Simulation summary

Task: estimate the OFR2 result for Zr₂GaN (#166).
Answer: density of states within about 0.2 eV of the Fermi level 0.383 states/eV per atom and mean Fermi velocity 4.602 10⁵ m/s

Q: What does HSE06 give for titanium cobalt antimonide (#129)?
A: The bulk modulus is 156 GPa.

Task: estimate the OFR2 result for MgZr₂N (#12).
Answer: density of states within about 0.4 eV of the Fermi level 0.577 states/eV per atom

Q: What does HSE06 give for BaAg₂SiTe₃Se (#8)?
A: The volume is 31.1 Å³ per atom.

Q: What does mBJ give for Na2SrMgBi2 (P-4m2)?
A: The mean electron effective mass is 0.12 electron masses.

Task: estimate the OFR2 result for CoNi2Ga (P4/mmm) (-3% uniaxial strain along [001]).
Answer: density of states within about 0.2 eV of the Fermi level 0.787 states/eV per atom, mean Fermi velocity 2.285 10⁵ m/s, spin polarisation near the Fermi level -71.87 %, largest spin moment on one atom 1.571 μB, energy relative to the unstrained cell 3.662 meV/atom and uniaxial stress, positive in tension -3.410 GPa

Task: estimate the r2SCAN result for CaMg (Pm-3m) (on the lattice of CaZn).
Answer: resistivity at 300 K 8.9 μΩ cm

Task: estimate the HSE06 result for Sr₂Ag₂SiGe (#99).
Answer: theoretical band gap 0.00 eV

Task: estimate the r2SCAN result for Zn₂GeSiN₄ (#82) (biaxial ε_∥ = -1%, (001) plane).
Answer: energy relative to the unstrained cell 1.842 meV/atom and mean in-plane stress, positive in tension -2.687 GPa

Q: What does PBEsol+DMFT give for WIrTiAl (#216) (lattice fixed to that of NbIrTiAl)?
A: The largest lasting moment of a d shell in the paramagnet is 0.550 μB, the largest instantaneous moment of a d shell is 1.710 μB and the mass enhancement of the quasiparticles is 1.294.

Q: What does r2SCAN give for Zn₄SiGe₃N₈ (#1)?
A: The theoretical band gap is 2.73 eV.

Task: estimate the r2SCAN result for Ni₇Cu (#225).
Answer: density 9.286 g/cm³, mean distance to the nearest neighbour 2.466 Å, lattice constant a 6.975 Å and mean distance from the Cu site to its 12 nearest neighbours 2.466 Å

Q: What does PBEsol give for BaPdSnSi₂ (#107)?
A: The volume is 21.8 Å³ per atom.

Task: estimate the r2SCAN result for Mg₂Ge₂PN₃ (#5).
Answer: hole mass (harmonic mean over directions) 1.004 m_e, shear modulus (Hill average) 63.80 GPa, Young's modulus (Hill average) 163.6 GPa, highest zone-centre vibration of the computed cell 685.2 cm⁻¹, energy of mixing from MgGeP2 and MgGeN2 in the I-42d structure 139.8 meV/atom and Poisson's ratio (Hill average) 0.282

Q: What does Stillinger-Weber (force field) give for Cd₃HgZn₂Te₃Se₃ (#8)?
A: The bulk modulus is 53 GPa.

Task: estimate the HSE06 result for TiRhCuSn (#216).
Answer: theoretical smallest direct gap 1.534 eV

Task: estimate the PBEsol result for SrLa₂SnO₆ (#148).
Answer: hole mass (harmonic mean over directions) 1.187 m_e, shear modulus (Hill average) 47.72 GPa, Young's modulus (Hill average) 122.5 GPa, elastic constant C11 203.2 GPa and elastic constant C12 90.74 GPa

Task: estimate the MACE-MPA-0 (machine-learned potential) result for Ba₃PbTa₂O₉ (#164).
Answer: volume 16.5 Å³ per atom

Q: What does LDA give for TiNi6In (P4/mmm)?
A: The formation energy is -0.34 eV per atom.

Task: estimate the rVV10 result for Hf₆TeSe₃ (#38) (biaxial ε_∥ = +1.5%, (001) plane).
Answer: lowest optical phonon at the zone centre (negative if imaginary) 62.70 cm⁻¹

Q: What does LDA give for Pb₂SSe (#141) (at 1 GPa)?
A: The volume is 26.3 Å³ per atom.

Q: What does mBJ give for InSi3C3N (Pm)?
A: The hole mass (harmonic mean over directions) is 1.587 m_e.

Task: estimate the HSE06+D3(BJ) result for gallium monochloride (#12).
Answer: volume 26.6 Å³ per atom

Task: estimate the WC result for MgHg₄STe₄ (#44).
Answer: theoretical band gap 0.00 eV

Q: What does r2SCAN give for ZnCd₂S₂Se (#1)?
A: The volume is 21.6 Å³ per atom.

Task: estimate the HSE06 result for TiNbGeC (#186).
Answer: theoretical band gap 0.00 eV

Task: estimate the HSE06 result for MgV₂S₆ (#12) (biaxial ε_∥ = -3%, (001) plane).
Answer: theoretical smallest direct gap 1.581 eV

Q: What does RPA@r²SCAN give for Ti₂GaC (#160)?
A: The formation energy is -0.77 eV per atom.

Task: estimate the PBEsol result for K2ZnGeCl6 (R3).
Answer: volume 30.9 Å³ per atom

Task: estimate the PBEsol result for SnGe₃Si₆ (#44) (biaxial ε_∥ = -1.5%, (100) plane).
Answer: lowest optical phonon at the zone centre (negative if imaginary) 49.12 cm⁻¹

Q: What does r2SCAN give for GaAl₃PAs₃ (#38) (biaxial ε_∥ = +3%, (001) plane)?
A: The volume is 22.9 Å³ per atom.

Task: estimate the DD-r²SCANH result for InAl₄P₃As₂ (#44).
Answer: theoretical band gap 2.46 eV